Simulation summary

PBEsol0 run on HfVF6 in Fm-3m, #225, neutral F vacancy, calculated in a cell of 32 atoms finished: theoretical widest gap near the Fermi level = 2.799 eV, theoretical gap between filled and empty levels = 2.799 eV, net spin moment of the cell = 13 μB, largest spin moment on one atom = 2.530 μB
PBEsol run on Ti2WNi in P4/mmm, (110) surface, 10.9 Å film finished: work function = 4.44 eV
PBEsol run on ScAuAl in P-62c finished: energy of formation = -0.81 eV per atom
r2SCAN+rVV10 run on Nb2V3Al in P6_3/mmc, #194, substitutional Mn on the Nb site, 1-in-12 replacement finished: substitution energy = 0.80 eV